DFT results

| Crystal | Space group | Case | Functional | Remark | Result |
|---|---|---|---|---|---|
| amorphous In-Zn-O with In:Zn = 1:1 | - | Zn atom (bonded to 4 O at 1.91 to 2.01 Å), defect-free, quenched sample 5 | LAK on r²SCAN geometries | such values missed their lab check; a learned potential made the glass; the sign means little, as η is near 1 | C_Q(⁶⁷Zn) -13.9 MHz |
| Ru(acac)2(CO)2* → Ru(CH3C(O)CHC(CH2)O)(acac)(CO)2* + H* step on Ru(0001) with 4.4 C2H5 per 100 Å² preadsorbed | - | 1.59 nm² cell, acac: acetylacetonate | rev-vdW-DF2 | the layer rearranges into a higher form than its reference, and a lower one may exist; the search may have missed a lower arrangement of the layer | TS C···H distance (bond cleavage) 1.41 Å; transition-state imaginary-mode wavenumber with immobile slab atoms, sign dropped 751 cm⁻¹; net adsorbate charge at the transition state from Bader analysis -1.21 e |
| HfZrO4 | Pc | Al on Hf's site next to W on Hf's site, an ordered alloy, in its lowest form at each charge | HSE06 hybrid DFT | the supercell may bias an open shell's anisotropy; it may have changed its form; not checked against measurements | CTL (+1/0) referenced to the valence band edge, +2% in-plane biaxial strain on (001) 3.451 eV |
| NbAl3 | I4/mmm | Ir migration by the vacancy mechanism, on Al's site, paired with a vacancy of Al, rich limits set by the pure elements or spontaneous vacancies, ignoring other compounds | PBEsol on r²SCAN geometries | the same calculation in r2SCAN missed its lab check; diffusion in real samples may be far faster | activation energy of diffusion with equilibrium vacancies, Nb-rich 3.71 eV; activation energy of diffusion with equilibrium vacancies, Al-rich 4.28 eV |
| β-phase Si3N4(0001), clean and reconstructed | - | one impact of a neutral 25 eV Br atom, incident along the normal, aimed at a point 0.1 Å from the highest Si atom, on a line that passes 0.10 Å from Si 0.6 Å below the top and 1.66 Å from N at the top, slab at 0 K, depths below the host's highest atom, negative above it | r²SCAN molecular dynamics | one trajectory, not a mean | increase in potential energy at t = 1.2 fs -0.21 eV; increase in potential energy at t = 9.2 fs -0.39 eV; increase in potential energy at t = 17.2 fs -0.58 eV; increase in potential energy at t = 25.3 fs 1.23 eV; increase in potential energy at t = 32.4 fs 9.63 eV; increase in potential energy at t = 36.4 fs 9.46 eV |
| amorphous In-Zn-O with In:Zn = 1:3 | - | O atom (bonded to 1 In and 3 Zn; 3.04 Å from the defect) at an O vacancy holding one H (charge -1; as H on metal; the missing O was bonded to 2 In and 1 Zn; nearest metals Zn at 1.9 Å, In at 2.1 Å, In at 2.2 Å, Zn at 2.6 Å and Zn at 2.9 Å) | r2SCAN meta-GGA | such values missed their lab check; a learned potential made the glass; it may ionize in a larger cell; metals trap two of the electrons, and in HSE06 such forms are almost never as stable as charge +1 | ¹⁷O quadrupolar coupling constant C_Q -2.18 MHz; asymmetry parameter of the nuclear quadrupole interaction 0.68 |
| interstitial Ge in 42% H a-SiC:H | - | mean over cells' lowest sites | DD-PBE0 on r²SCAN geometries | not checked against measurements; the glass is a bond-switching model; a charge between them is left out, as it didn't stay on the guest | transition level ε(2+/0) measured from the VBM 0.67 eV |
| uncovered (111) face of copper | - | Si atom (in BrH2Si; bonded to 2 H and Br, and to 3 Cu of the surface) of reacted SiH2Br2 (split into BrH2Si (on Cu) and Br (on Cu)), coverage 1.14 per nm² | r²SCAN+rVV10 | other products may be lower | shortest Si–H bond length 1.48 Å; Si-H bond length (max) 1.57 Å; bonded Si–Br distance 2.32 Å; minimum adsorbate–substrate bond length d(Si–Cu) 2.31 Å; distance from Si to the farthest surface Cu atom bonded to it 2.51 Å; vertical distance above the highest heavy atom of the adsorbate-free surface 1.9 Å |
| zinc-blende GaAs | F-43m | O on As's site next to Si on As's site, charge -1, spin 1/2, about C1 symmetry, nucleus: As with 4 Ga at 2.44 to 2.47 Å, 2.47 Å from the atom with the most spin | HSE06 hybrid DFT | this charge is never the stable one; the isotropic part lacks core polarization; in a test radical the isotropic part was over 25% off the all-electron value | ⁷⁵As hyperfine principal component A_1 (ordered by increasing magnitude) 87.5 MHz; intermediate-magnitude principal value of the ⁷⁵As hyperfine tensor 92.2 MHz; ⁷⁵As principal hyperfine coupling constant of largest magnitude 134 MHz |
| 3C-SiC | F-43m | Fe on C's site, charge +3, 3 unpaired electrons, Fe relaxed off the site, like an interstitial beside a vacancy, no free-carrier scattering, 1e20 defects/cm³ | r²SCAN + T-matrix and Boltzmann transport | this method missed its lab check on dopants that give free carriers; the defect's scattering is probably a little low; leaves out scattering by the defect's spin or reorientation | average phonon-defect scattering rate at 2 THz due to force-constant changes only 0.46 ns⁻¹; average phonon-defect scattering rate at 3 THz due to force-constant changes only 3.2 ns⁻¹; average phonon-defect scattering rate at 4 THz due to force-constant changes only 19 ns⁻¹; average phonon-defect scattering rate at 6 THz due to force-constant changes only 150 ns⁻¹; average phonon-defect scattering rate at 8 THz due to force-constant changes only 180 ns⁻¹; average phonon-defect scattering rate at 12 THz due to force-constant changes only 160 ns⁻¹ |
| β-Ga2O3 | - | Sn–Zn complex (Sn_Ga–Zn_Ga), charge +1, spin 1/2, on the Ga site with 4 O at a mean 1.84 Å and the Ga site with 6 O at a mean 2.00 Å, about Cs symmetry, nucleus: O with 3 Ga at 1.84 to 1.92 Å, 2.78 Å from the atom with the most spin, mean of 2 alike | DD-PBE0 on HSE06 geometries | - | ¹⁷O isotropic hyperfine coupling constant -2.71 MHz; uniaxial hyperfine constant b of the oxygen-17 nucleus (A∥ = a + 2b) -3.86 MHz; ¹⁷O nuclear quadrupole coupling e²Qq/h 6.84 MHz; net spin within the atom's Voronoi cell 0.019 electrons |
| amorphous In-Zn-O with In:Zn = 2:1 | - | O atom (neighbours In at 2.11 Å (which has 5 O), In at 2.16 Å (5 O), In at 2.19 Å (6 O), In at 2.31 Å (6 O); 2.42 Å from the defect) at an O vacancy (charge 0; the missing O was bonded to 4 In; nearest metals In at 2.0 Å, In at 2.0 Å, In at 2.5 Å, In at 2.6 Å and In at 3.3 Å), 1 eV broadening, energy scale calibrated to ZnO's measured peak | LAK with a full core hole on r²SCAN geometries | such values missed their lab check; a learned potential made the glass; it may ionize in a larger cell; includes a lasting rearrangement of the glass | X-ray absorption onset E_onset at the O K edge (0.25 Mb criterion) 531.31 eV; O K-edge XAS centroid (528–548 eV) 538.09 eV; position of the 1st of 3 absorption peaks at the O K edge 533.2 eV; photon energy of O K-edge absorption peak 2 of 3 537.3 eV; hν at O K-edge XAS peak 3 of 3 539.6 eV |